DFT results

With RPA+rSE@PBEsol//r²SCAN+rVV10, we obtain for AlMe3 adsorbed on chlorinated monoclinic HfO2(-111), with 2.3 terminal Cl and 6.9 bridging Cl per nm² (adsorbed without dissociation, 0.76/nm²) (remark: not checked against measurements; counts from the monomer, though the vapour can be largely dimers) a ΔE_ads (negative means binding) of -0.59 eV.
With B3LYP-D4/C-PCM, we obtain for the seventh transition state in the aqueous cleavage of the Si-N bond of Si(NH2)3-N(CH3)SiH3 (a cluster model of SiCN) by acid hydrolysis with H3O⁺ (3 further explicit waters, etchant at 1 mol/L, associative path; at this point: Si-N breaks) a distance between the central Si and the leaving N of 2.706 Å and an imaginary frequency magnitude of 87 cm-1.
With r²SCAN+rVV10, we obtain for H2S adsorbate on the clean (110) surface of tantalum (coverage 0.81 per nm², reacted: split into S (on Ta) and 2 × H (on Ta), 2 S-H bonds opened) (remark: this method missed its lab check; other products may be lower) an adsorption energy of the reacted state relative to the gas-phase molecule (negative if exothermic) of -6.14 eV.
With HSE06 ΔSCF on r²SCAN+rVV10 geometries, we obtain for a C atom (bonded to 3 H and N; one of 6 alike) of intact adsorbed In(NMe2)3 on bare amorphous InGaZnO4 (coverage 0.86 per nm²) (remark: not checked against measurements; one small patch, and a learned potential made the glass) a core-level C 1s binding-energy shift (relative to C bonded to 3 H and N in gaseous In(NMe2)3) of 0.52 eV.
Calculations on isopropoxodimethylaluminium adsorbed on a full inhibitor layer of bis(dimethylamino)dimethylsilane (bound by SiMe2(NMe2)2 + H* → SiC4H12N* + C2H7N; 2.1 per nm²) on amorphous SiO2 with 4.1 OH per nm² (1.45 nm² cell) with r²SCAN+rVV10 (remark: one patch of a glass that a learned potential made; the slab has a lower form) yield a shortest distance from the molecule's Al to an inhibitor's N of 2.04 Å, a height of the precursor's Al relative to the undisturbed layer's topmost non-H atom of 1.7 Å and a Q_Bader(adsorbate) of 0.00 e.
Calculations on gaseous TaCl3(OtBu)⁺ (singlet, cation of: (tert-butoxo)trichlorotantalum) with ωB97X-D3(BJ) yield a central atom–ligand distance d(Ta–Cl) of 2.228 Å, a distance between Ta and O of 1.769 Å, an angle subtended at Ta by two Cl atoms of 111 ° and a bond angle ∠(Cl–Ta–O) of 108 °.
Calculations on the reaction 3 Rh(acac)3(g) + 4 SiH3CH3(g) → Rh3Si4(s) + 9 CH3CCH(g) + 35/4 CH2CO(g) + 9/2 CO(g) + 12 H2(g) + 19/4 H2O(g) (acac: acetylacetonate) with ωB97M-V with measured sublimation enthalpies and rev-vdW-DF2's formation energy of the solid (remark: this method missed its lab check) yield a heat of reaction at 298 K (ΔH) of 26.19 eV.
Calculations on Fe(acac)3 on hydroxyl-terminated α-Al2O3(0001) with 15.3 nm⁻² bridging OH (adsorbed without dissociation, 0.73/nm²) with ωB97M-V//r²SCAN+rVV10 (remark: not checked against measurements) yield a ΔE_ads (negative means binding) of -1.39 eV.